Pt substituting for Rh (7-fold site) in Nb4Rh5As5 [C2] (1 in 10) was studied in DFT-r2SCAN, where its computed max. energy gap near EF equals 0.991 eV and its computed highest occupied to lowest unoccupied eigenvalue gap equals 0.000 eV. Within PBEsol+DMFT, Ag at the Au position (next to 5 Au, 4 Sc and 1 V) in ScVAu₄ [P4/mmm] (1 out of 16) is found to have a maximum PM-phase persistent d-shell moment of 2.511 Bohr magnetons and a largest unscreened (instantaneous) d-shell local moment of 2.933 Bohr magnetons. Within DFT-HSE06, the Co₃CuAl₂(110) surface [P4mm] (5.9 Å thick film) is found to have an average DOS within approximately ±0.2 eV of the Fermi level of 0.209 states/eV per atom, a near-EF spin polarization of 36.47 % and a maximum atom-resolved spin moment of 1.859 Bohr magnetons. Within DFT-HSE06, a (10-10) thin film of Na₃Sr₃Sb₂Bi (with a thickness of about 14 Å, orientation given in the ordered crystal's own axes) is found to have an E_vac − E_VBM of 3.0 eV. Within DFT-r2SCAN, Sb at the Sn position in SnGeBi₂Se₅ [Cm] (1 out of 4) is found to have a unit cell dimension a of 13.26 Å, a length of lattice vector b of 5.917 Å, a cell parameter along the c axis of 9.348 Å, an average distance from the dopant site to its 6 nearest neighbors of 2.937 Å and a volume change per atom of -0.579 %. Within DFT-r2SCAN, a neutral Ta vacancy (site 1 of 2) in Ta₃W₂N₅ [P-6m2] (simulation box of 40 atoms) is found to have an average DOS within approximately ±0.4 eV of the Fermi level of 0.302 states/eV per atom. TiVN₂ [P4/mmm] was studied in optPBE-vdW, where its average DOS within approximately ±0.4 eV of the Fermi level equals 0.712 states/eV per atom, its GH equals 168.5 GPa, its Young's modulus (Voigt–Reuss–Hill average) equals 423.3 GPa, its mixing enthalpy with respect to Fm-3m TiN and Fm-3m VN equals 6.339 meV/atom, its νH equals 0.256 and its polycrystalline longitudinal sound velocity equals 9.497 km/s. Within DFT-PBEsol, the HfNb₅C₄(100) surface [C2/m] (6.6 Å thick film) (remark: doubtful) is found to have an average DOS within approximately ±0.2 eV of the Fermi level of 0.930 states/eV per atom.